First-principles data

compound & functional & remark & ΔE$_{rxn}$ (electronic) [eV] & thermodynamic driving force as ΔG of reaction at 200 °C, each gas at 1 bar [eV] & thermodynamic driving force as ΔG of reaction at 300 °C, each gas at 1 bar [eV] & thermodynamic driving force as ΔG of reaction at 400 °C, each gas at 1 bar [eV] \\
\hline
the reaction Mo(PhMe)2(g) + 22 (CH3)2NNH2(g) → Mo(s) + 22 HN(CH3)2(g) + 14 HCN(g) + 8 NH3(g) & rev-vdW-DF2 & this method missed its lab check, putting depositions too far uphill & -3.17 & -21.74 & -25.26 & -28.78 \\